Compound; Symmetry; System; Functional; Remark; Result; experiment
zinc-blende BeSe; F-43m; +2.4% biaxial strain in the (111) plane; GW (G0W0@HSE06); -; calculated smallest direct gap 5.605 eV; unstrained BeSe (zincblende, F-43m): smallest direct gap 5.5 eV (direct gap at zone centre)
Co3PtSi8; Pm-3m, no. 221; -; r²SCAN; -; formation energy -0.42 eV/atom; -
Ag2ZnGeSe2Te2; C2, no. 5; -; LDA; -; lowest optical phonon at the zone centre (negative if imaginary) 37.20 cm⁻¹; -
Mg4SeO3; Pm-3m, no. 221; -; GGA-PBEsol; -; "mean electronic relative permittivity 4.199; long-wavelength refractive index (mean over directions) 2.049; birefringence (extraordinary less ordinary index) 0.000"; -
Ni3Zn; Pm-3m, no. 221; cell parameters taken from Ni3Al; OFR2; -; magnetic moment 0.33 μB/atom; -
NiAgCu2; I-4m2, no. 119; -; r2SCAN+rVV10; -; "resistivity times mean free path, ρλ (in the basal plane) 8.928 10⁻¹⁶ Ω m²; resistivity times mean free path, ρλ (along c) 7.925 10⁻¹⁶ Ω m²"; -
InAl4Sb4As; R3m, no. 160; -; r²SCAN; doubtful: the gap is so narrow that the bands may be inverted; hole mass (harmonic mean over directions) 0.181 m_e; -
Hf4AlC2As; P-6m2, no. 187; -; r²SCAN; -; "density 10.76 g/cm³; mean distance to the nearest neighbour 2.436 Å; lattice constant a 3.344 Å; lattice constant c 13.38 Å; mean distance from the Al site to its 12 nearest neighbours 3.172 Å"; -
BeHg3TeS3; R3m; -; MACE-MPA-0 (machine-learned potential); without LO-TO splitting; highest zone-center phonon 442 cm-1; -
Ba3Hg2Cd2As4; P-3m1, no. 164; -; r²SCAN; -; volume 29.3 Å³/atom; -
Ca4Sc6O13; I-43m, no. 217; -; rigid-ion Morse (force field); -; "shear modulus (Hill average) 15.05 GPa; Young's modulus (Hill average) 42.18 GPa; elastic constant C11 86.21 GPa; elastic constant C12 63.92 GPa; elastic constant C44 18.40 GPa; Poisson's ratio (Hill average) 0.402"; -
Ac2Lu2Te3S3; Cm, no. 8; -; r2SCAN+D3(BJ)-ATM; -; formation energy -2.12 eV/atom; -